Calculated properties

| Formula | System | Functional | Remark | Energy referenced to the AbbA BaaB stacking configuration [meV per unit cell] |
|---|---|---|---|---|
| bilayer of GaSe-type Ga2SeTe (Se-Ga-Ga-Te from the bottom) midway between AbbA BaaB and AbbA CbbC stacking | registry given bottom first, anions in caps | HSE06-D3(BJ) on r2SCAN+rVV10 geometries | not checked against measurements; sensitive to the layer spacing, which this method didn't relax | 21.97 |